{"formula": "Mg2La2N2SO", "sg": "Pm", "xc": "vdW-DF2", "remark": "doubtful: it includes the strain energy of another functional's geometry", "enthalpy of mixing ΔH_mix from the Pmc21 end members MgLaNO and MgLaNS [meV/atom]": 61.77}
{"formula": "La4Mg4N4O3S", "sg": "Cm, #8", "xc": "vdW-DF2", "remark": "doubtful: it includes the strain energy of another functional's geometry", "enthalpy of mixing ΔH_mix from the Pmc21 end members MgLaNO and MgLaNS [meV/atom]": 68.37}